First-principles data

α-cristobalite SiO2(101) with 4.9 F per nm², etch step (*O)SiF3 + CH3F(g) → *OCH3 + SiF4(g) (CH3F breaking the last Si-O back bond; once the site has reacted with 2 HF), 1.63 nm² cell | r2SCAN+rVV10 | bond length of the newly formed O–C bond in the product state: 1.45 angstrom